Simulation summary

Within PET-OMAD-S (machine-learned potential), PdAuSn$_8$(010) (C222, no. 21) (17.7 Å film) is found to have a surface formation energy of 0.40 J/m2. GaAl$_2$P$_3$(100) (I$\bar{4}$m2, no. 119) (7.7 Å film) was studied in r2SCAN meta-GGA (remark: doubtful: it includes the strain energy of another functional's geometry), where its surface formation energy equals 0.99 J/m2. The (100) surface of NbWMoSi6 (Fmm2) (6.8 Å film) was studied in PET-OMat-S (machine-learned potential), where its surface formation energy equals 1.96 J/m2. Within r2SCAN meta-GGA, the (001) surface plane of rhodium ditelluride (RhTe$_2$) (Pa$\bar{3}$, no. 205) (9.6 Å film) is found to have a surface formation energy of 0.45 J/m2. TaAl(11$\bar{2}$0) (P$\bar{6}$m2, no. 187) (8.8 Å film) was studied in r2SCAN meta-GGA (remark: doubtful: it includes the strain energy of another functional's geometry), where its surface formation energy equals 2.24 J/m2. Within PET-OMat-S (machine-learned potential), Fe$_3$NiB$_2$(110) (Fmm2, no. 42) (3.6 Å film) is found to have a surface formation energy of 2.43 J/m2. The (010) surface of Ta2O5 (Cmmm) (6.6 Å film) was studied in LAK (remark: doubtful: it includes the strain energy of another functional's geometry), where its surface formation energy equals 0.78 J/m2. Within DFT (PBEsol), the (001) surface plane of iridium(IV) oxide (IrO$_2$) (Pa$\bar{3}$, no. 205) (9.7 Å film) is found to have a surface formation energy of 2.05 J/m2. α-lithium aluminium oxide(11$\bar{2}$0) (5.6 Å film) was studied in rSCAN (remark: doubtful: it includes the strain energy of another functional's geometry), where its surface formation energy equals 2.22 J/m2. Within DFT (PBEsol), TaNbC$_2$(110) (P4/mmm, no. 123) (4.4 Å film) is found to have a surface formation energy of 1.91 J/m2. gamma-copper monobromide(110) (F$\bar{4}$3m, no. 216) (15.8 Å film) was studied in RPBE (remark: doubtful: it includes the strain energy of another functional's geometry), where its surface formation energy equals -0.14 J/m2. The (100) surface of orthorhombic NiGe (Pnma) (5.3 Å film) was studied in DFT (PBEsol), where its surface formation energy equals 1.86 J/m2. SrRh$_2$Ge$_2$(101) (I4/mmm, no. 139) (11.8 Å film) was studied in DFT (PBE), where its surface formation energy equals 1.21 J/m2. Within DFT (PBE), wurtzite indium monophosphide(10$\bar{1}$0) (P6$_3$mc, no. 186) (7.2 Å film) is found to have a surface formation energy of 0.50 J/m2. In experiments on InP (F-43m), the surface energy is 0.86 J/m² ((110) face, fracture surface energy). ZrNbC$_2$(11$\bar{2}$0) (R$\bar{3}$m, no. 166) (4.9 Å film) was studied in SevenNet-l3i5 (machine-learned potential), where its surface formation energy equals 2.94 J/m2. Within DFT (PBE), ferroelectric lithium metaniobate(11$\bar{2}$0) (7.8 Å film) is found to have a surface formation energy of 1.02 J/m2.